First-principles data

[r²SCAN] Au₄Cu₆Pd₂Y (space group #71): volume = 15.1 Å³ per atom